Simulation summary

Q: What does HSE06 ΔSCF on r2SCAN+rVV10 geometries give for a Ga atom (bonded to 3 Cl, and to O of the surface) of intact adsorbed Ga2Cl6 on OH-terminated α-cristobalite SiO₂(101) bearing 4.9 single Si–OH groups per square nanometer (surface coverage 0.61 nm⁻²) (remark: its lab check passed, but had no case like this; partly dissociated, with a bond stretched by over 18%; its calibration, in a metal, may not carry over)?
A: The Ga 2p3/2 BE (vs. E_vac of the adsorbate-free surface, one-point calibration to experiment) is 1125.24 eV.

Q: What does HSE06 ΔSCF on r2SCAN+rVV10 geometries give for a surface Ga atom (bonded to 3 N, and to 2 F of the adsorbate; 1.8 Å below the adsorbate-free surface's top heavy atom) beside reacted MoF6 (turned into F6MoO (with O from the slab, on Ga)) on GaN(0001) with 0.75 ML OH and 0.25 ML H₂O together capping every top Ga atom (surface coverage 0.95 nm⁻²) (remark: its lab check passed, but had no case like this; the slab has an unscreened polarization field; the surface is metastable, as it has a lower form; the slab's own field lowers the top's lines by roughly 0.2 eV against the substrate's; its calibration, in a metal, may not carry over; other products may be lower)?
A: The Ga 2p3/2 BE (vs. E_vac of the adsorbate-free surface, one-point calibration to experiment) is 1122.86 eV.

Q: What does HSE06 ΔSCF on r2SCAN+rVV10 geometries give for a surface Ga atom (bonded to 4 O, and to N of the adsorbate; 0.2 Å below the adsorbate-free surface's top heavy atom) beside reacted SiMe2(NMe2)2 (split into C4H12NSi (on Ga and O) and C2H6N (on Ga)) on bare β-Ga2O3(010) (coverage 0.73 per nm²) (remark: its lab check passed, but had no case like this; the surface is metastable, as it has a lower form; its calibration, in a metal, may not carry over; other products may be lower)?
A: The Ga 2p3/2 BE (vs. E_vac of the adsorbate-free surface, one-point calibration to experiment) is 1123.28 eV.